Simulation summary

r2SCAN meta-GGA gives Hf$_{16}$Al$_{24}$C$_{33}$ (P3m1) (without spin polarization) a formation enthalpy of -0.5 eV atom⁻¹.
r2SCAN meta-GGA predicts that YSeF (P6$_3$/mmc) has a formation enthalpy of -3.2 eV atom⁻¹.
r2SCAN meta-GGA predicts that M'-LuTaO$_4$ has a calculated band gap of 4.6 eV.
r2SCAN meta-GGA gives MgZr$_2$Cu(101) surface (P4mm) a specific surface energy of 1.7 J/m².
HSE06 with spin-orbit coupling where it matters, at 300 K gives ZnIn$_2$SnP$_4$ (I-42m) a HSE06 density-of-states hole mass m$_{dh}$ of 0.70 m_0.
r2SCAN+rVV10 gives Ag$_2$CdSiTe$_2$S$_2$(201) surface (C2) a specific surface energy of 0.5 J/m².
r2SCAN meta-GGA gives Li$_4$GaGe (Amm2) a modulus of rigidity of 34 GPa and an elastic modulus (E) of 79 GPa.
r2SCAN meta-GGA gives the (100) surface of Ho2SnTe (I41/amd) an electron work function of 3.9 eV.
the study of a defect (r2SCAN, against HSE06's band edges) gives Co on the Al site in YAl$_3$N$_4$ (Cm) a formation energy of the defect with the Fermi level at mid-gap, under growth conditions that favour it of 1.75 eV.
Slack's formula on r2SCAN+rVV10's elastic constants predicts that K1 N2 P1 (I-42d) has a Slack-model lattice thermal conductivity κ$_L$ at 300 K of 8.0 W/m-K.
r2SCAN meta-GGA predicts that Ni3S4 (Fd-3m) has a magnetic moment per atom of 0.0 μ_B/atom.
r2SCAN meta-GGA predicts that CuPtAsS$_2$ (Cmc2$_1$) has a magnetic moment per atom of 0.0 μ_B/atom.
DFT (PBEsol) gives Sc$_4$AsTe$_3$ (Cmmm) a mean atomic volume of 23 A^3/atom.
the study of a defect in DD-RSH-CAM (with r2SCAN's lattice and size correction) gives Hf on the Ta site in weberite-type La$_3$TaO$_7$ (Cmcm) a donor ionisation energy E$_C$ − E$_D$ calculated with DD-RSH-CAM of 4.51 eV, an E$_A$ − E$_{VBM}$ of the defect (DD-RSH-CAM) of 1.87 eV and a distance of the deepest charge transition level from the closer band edge, calculated with DD-RSH-CAM of 1.87 eV.
r2SCAN+rVV10 gives In$_2$TeSe$_2$ (Cc) a compression modulus of 28 GPa.
r2SCAN+rVV10 gives Sc$_3$Ir$_2$In$_3$ (P-62m) a ρ of 9.20 g/cc, an energy relative to the most stable decomposition products of 13 meV/atom, an E$_{coh}$ per atom of 5.22 eV atom⁻¹ and a N(E$_F$) of 0.59 per eV per atom.
r2SCAN meta-GGA predicts that a neutral O-site vacancy in NiTaO$_4$ (I4$_1$md) (oxygen-rich environment) has a formation energy of 1.8 eV.
r2SCAN meta-GGA gives Ag7Cr8Hf8SnS32 (Fmm2) (remark: the magnetic order is undecided) a site magnetic moment (max.) of 2.89 μ_B, a μ_0M_s of 0.25 T, a magnitude of the spin polarization at the Fermi level of 75 % and an energetic preference for ferromagnetism over the lowest-lying alternative ordering of 3 meV per magnetic atom.
r2SCAN+rVV10 predicts that CaPbCl4 (C2/m) has a modulus of rigidity of 9 GPa and an elastic modulus (E) of 23 GPa.
r2SCAN meta-GGA gives Ta$_6$MoFe (Pm-3) a formation enthalpy of 0.0 eV atom⁻¹.
r2SCAN, against HSE06's band edges predicts that interstitial H in ZrSiO4 (I41/amd) has an E$_C$ − E$_D$ of 1.82 eV, an acceptor ionization energy ΔE$_A$ from the valence band edge of 4.63 eV, a deepest defect level measured from the nearest band edge of 1.82 eV and a defect formation energy of the +1 hydrogen interstitial at the valence band edge with respect to gaseous H$_2$ of -1.88 eV.
r2SCAN meta-GGA gives Zr$_8$C$_2$N$_3$(001) surface (C2/m) an electron work function of 3.7 eV.
r2SCAN meta-GGA gives Ti2Ta2C3 (C2/m) a formation enthalpy of -0.8 eV atom⁻¹.
the study of adsorption in HSE06 (starting from r2SCAN+rVV10's structures) predicts that the (11-20) surface of Mg2ZnP2 (P3m1) has an adsorption energy E$_{ads}$ of CO calculated with the HSE06 hybrid functional of -0.25 eV.
r2SCAN+rVV10 gives ordered Mg$_{0.25}$Zn$_{0.75}$S (P-43m) a modulus of rigidity of 30 GPa and an elastic modulus (E) of 79 GPa.
the study of doping limits (r2SCAN, against HSE06's band edges) gives Ag2ZnSnS4 (I-4) an n-type doping limit below the conduction band minimum of 0.13 eV and a p-type pinning energy relative to the VBM of 0.14 eV.
HSE06 hybrid DFT predicts that Li2CdSnS4 (Pmn21) has a magnetic moment per atom of 0.0 μ_B/atom.
r2SCAN meta-GGA predicts that Hf$_2$NbIn (Cmcm) has a mean atomic volume of 21 A^3/atom.
r2SCAN+U+rVV10 gives CrTi$_2$O$_6$ (P-31m) a formation enthalpy of -2.8 eV atom⁻¹.
r2SCAN meta-GGA predicts that Th$_3$GeO$_8$(103) surface (I-42m) has a specific surface energy of 1.3 J/m².
r2SCAN meta-GGA predicts that Hf$_3$SnN$_2$ (P6$_3$/mmc) has a magnetic moment per atom of 0.0 μ_B/atom.
r2SCAN meta-GGA predicts that the (001) surface of Ba2PdO3 (Immm) has a specific surface energy of 0.5 J/m².